[r²SCAN] Ni3Nb2 in C2/m: lattice parameter a = 8.611 Å, lattice parameter b = 3.668 Å, c lattice constant = 6.046 Å, mass density = 8.951 g/cm^3, mean NN distance = 2.550 Å, average nearest-neighbor distance around Nb (CN = 12) = 2.691 Å
[r²SCAN] Cu2Ni2Co3Ru in P-1: cell volume per atom = 11.5 Å3/atom
[HSE] Sc4AsTe3Se in Cm: N(E) within ~0.4 eV of EF = 0.310 states/eV per atom, energy relative to the composition-weighted average of Sc4AsSe4 and Sc4AsTe4 in their I4/m forms = 20.00 meV atom⁻¹
[HISS] LiSrHTa2O7 in Ama2, Ru substitutional on Ta (6-fold site), 25% Ru (remark: doubtful: differences from other cells or methods may come from unequal k-meshes, smearings or other settings): largest on-site spin moment = 1.845 Bohr magnetons
[HSE] Pb8S2TeSe5 in I4/mmm: mass density = 7.924 g/cm^3, mean NN distance = 3.024 Å, lattice parameter a = 6.186 Å, c lattice constant = 24.58 Å, average nearest-neighbor distance around Te (CN = 6) = 3.147 Å, average nearest-neighbor distance around Se (CN = 6) = 3.089 Å
[MVS] MgLiNaTe2 in Cm: electron band mass = 0.24 m₀
[MGGAC] GaNbO4 in C2/m, Se substituting for O (site 1 of 4), 1 in 24: theoretical largest gap near EF = 2.593 eV, theoretical HOMO-LUMO energy gap ΔEHL = 2.593 eV
[rev-vdW-DF2] In2PbF4 in I4/mmm, sheet, 4 layers: EA = 3.63 eV
[HSE] (10-10) Al3PtCo2Zr3 surface in P-62m, 18.0 Å film: theoretical band gap = 0.00 eV
[r²SCAN] GaCu2Y3Mg3 in P-62m (remark: doubtful): N(E) within ~0.2 eV of EF = 0.617 states/eV per atom
[r²SCAN] SrCo2N2 in I4/mcm, neutral Sr vacancy, 30-atom cell, from the pure elements: defect formation energy = 3.83 eV
[PET-OMat-S (machine-learned potential)] PdTi2ZrO in I4/mcm, neutral Zr on the Pd site, 30-atom cell, from the pure elements: defect formation energy = 2.00 eV
[DFT-LDA] AlP3, (10-11)-cut slab, about 10 Å thick, with In for the outermost Al: ionization energy = 4.29 eV
[MS1] Ga3In3As2Sb4 in P3m1, Pb substitutional on In (site 1 of 3), 1 in 9 (remark: doubtful: it includes the strain energy of another functional's geometry): substitution energy = 0.78 eV
[SG4] (11-20) CdK2Rb2P2 surface in R-3m, 11.6 Å film: ionization energy = 2.44 eV
[rVV10] CuSiO3 in Pmma, Ti substituting for Si, 25% Ti (remark: not the ground state): net μ_spin per cell = 4 Bohr magnetons, largest on-site spin moment = 0.651 Bohr magnetons
[DFT-LDA] InGa3PAs3 in R3m, Pb substituting for In, 1 in 4 (remark: doubtful: it includes the strain energy of another functional's geometry): substitution energy = 1.19 eV
[HSE12s] (11-20) LaSF surface in P-6m2, 12.3 Å film: ionization energy = 5.81 eV
[PBEsol+D3] Ca6Si2SO in C2/m: ΔEf = -1.38 eV/atom
[HSE] (100) VCoS3 surface in P2_1/m, 5.8 Å film: theoretical band gap = 0.00 eV
[SevenNet-l3i5 (machine-learned potential)] PbC2N2S2 in C2/c, neutral N self-interstitial, 28-atom cell, from the pure elements: defect formation energy = 1.43 eV
[HSE] ordered Ga0.875Al0.125Sb in Amm2, Si substitutional on Ga (site 3 of 4), 1 in 14: theoretical largest gap near EF = 0.543 eV, theoretical HOMO-LUMO energy gap ΔEHL = 0.000 eV
[r²SCAN+SOC] In4P2AsSb in P-4m2, neutral P-on-Sb antisite, 32-atom cell: theoretical HOMO-LUMO energy gap ΔEHL = 0.068 eV
[r²SCAN] ZnCo2Hf2, (010)-cut slab, about 10 Å thick (on the ordered crystal's own axes), with Cu for the outermost Co: electron work function = 4.27 eV